LuO4Ru [P2_1/c, No. 14] / r2SCAN / V/N: 11.6 A^3/atom
V(OH)Br [I41md] / r2SCAN+U / V/N: 15.4 A^3/atom
F6LiTa [R-3, No. 148] / HSE06 / calculated bandgap: 8.66 eV
As2Mn3 [P-4m2, No. 115], double counting: fixed, kelvin: 600 / PBEsol+DMFT at 600 K with a fixed double counting / magnetic-ion share of the DMFT DOS at the gap edge where that share is smaller (0 if gapless or if a wide band sets the gap): 0.0 % / mean long-time local moment on manganese in dynamical mean-field theory: 3.6 Bohr magnetons
AuGaY [P6_3/mmc, No. 194] / r2SCAN / net magnetization: 0.00 μ_B/atom
CrO6Ra2W [I4/mmm, No. 139] / r2SCAN+U+rVV10 / density: 9.12 g/cm³ / E_compound − E_competing phases: 5 meV atom⁻¹
Be3Ca2Pd [R-3m, No. 166] / r2SCAN / calculated bandgap: 0.00 eV
As4Ba2CoCr3 [C2/m, No. 12] / r2SCAN / net magnetization: 0.00 μ_B/atom
Ca2FePt7P3 [I-4m2], double counting: fixed, kelvin: 600 / PBEsol+DMFT at 600 K with a fixed double counting, paramagnetic / gap in the paramagnetic DMFT spectral function: 0.0 eV / largest long-time local moment (z component, paramagnetic DMFT): 2.9 Bohr magnetons / highest DMFT-calculated instantaneous local moment along the quantization axis: 3.03 Bohr magnetons
CaBeB [P63/mmc] / r2SCAN / calculated bandgap: 0.00 eV
GeMnY [Pnma, No. 62] / PBE / net magnetization: 0.00 μ_B/atom
BaF2·H2O [Imm2] / r2SCAN+rVV10 / density: 4.43 g/cm³ / E_coh: 4.52 eV atom⁻¹
L21 AlCu2Mn, transition: Curie / PBE / energy of the spin-disordered state relative to the magnetically ordered state: 130 meV per spin / ratio of spin-disordered to spin-ordered local moment magnitude: 100 % / P(spin-disordered) − P(spin-ordered): 0.4 GPa
Br2Cl4Cs2Mn [I4/mmm, No. 139] / r2SCAN+U / density: 3.62 g/cm³ / E_compound − E_competing phases: 41 meV atom⁻¹
LiCrVCl6 [Fdd2] / PBE / net magnetization: 0.67 μ_B/atom
C3CsCuN6Th [P6_3, No. 173] / r2SCANh / calculated lowest direct bandgap: 3.26 eV / calculated SOC-corrected band gap: 3.11 eV / density: 4.50 g/cm³ / E_compound − E_competing phases: 62 meV atom⁻¹